We ran PBEsol+D3(BJ) on the (100) surface plane of Ag₂BaGe₂ (space group I4/mmm) (t_film = 6.8 Å) and found that its work function is 3.74 eV.

When the point defect Sn_Pt in antiperovskite Cr₃NPt (Sn doping level: 25%) is calculated with WC (remark: not the ground state; doubtful), the DOS near EF (about ±0.4 eV) is 1.031 states/eV per atom.

We ran DFT-HSE06 on the point defect Zn_Al in AlHfLiPt (space group F4̄3m) (substitution level 1/8) (remark: doubtful) and found that its total spin moment per cell is 1 Bohr magnetons.

When MoO₄Sn (space group I4₁md) is calculated with PET-OMat-S (machine-learned potential) (remark: not the ground state), the elastic stiffness coefficient c44 is 54.73 GPa, the Poisson's ratio (Hill) is 0.331, the vL (polycrystal) is 6.826 km s⁻¹, the aggregate shear-wave velocity VS is 3.433 km s⁻¹ and the Debye temperature ΘD from the average sound velocity is 496.8 K.

We ran DFT-r2SCAN on the point defect Ir_Nb in NbO₅V (space group Pnma) (substitution level 1/4) and found that its substitution energy is 8.28 eV.

When a neutral S vacancy (next to 1 Mo and 2 W) in WMo3S2Se6 (space group Pm) (24-atom cell) is calculated with r2SCAN+rVV10, the average outward breathing displacement of the defect's nearest neighbours is -0.031 Å and the max. displacement of host atoms is 0.050 Å.

We ran DFT-PBEsol on CN₄Si₂ (space group Pc) (remark: doubtful: it relaxed to a cell whose proportions differ from the given one's by over 8%) and found that its calculated maximum bandgap in the neighbourhood of the Fermi energy is 4.289 eV and its calculated energy gap between occupied and unoccupied states is 4.289 eV.

We ran DSH on Br₄Cl₂SeTl₂ (space group I4/m) and found that its calculated maximum bandgap in the neighbourhood of the Fermi energy is 3.042 eV and its calculated energy gap between occupied and unoccupied states is 3.042 eV.

We ran DFT-r2SCAN on the point defect Ir_Sr in Cu₂O₂Sr (space group I4₁/amd) (Ir doping level: 10%) and found that its average of the 6 shortest interatomic distances from the doping site is 2.913 Å and its per-atom volume change ΔV/V0 is 1.558 %.

We ran DFT-PBEsol on the point defect Au_Mg in akermanite Ca₂MgO₇Si₂ (substitution level 1/4) and found that its substitution energy is 7.44 eV.

When the point defect Te_Se (site 4 of 4) in Cd₂MgSSe₂ (space group Cm) (substitution level 1/12) is calculated with DFT-HSE06, the calculated maximum bandgap in the neighbourhood of the Fermi energy is 2.122 eV and the calculated energy gap between occupied and unoccupied states is 2.122 eV.

When the (110) surface plane of HHfN (space group F4̄3m) (t_film = 7.0 Å) is calculated with sX-LDA, the calculated band gap is 2.32 eV.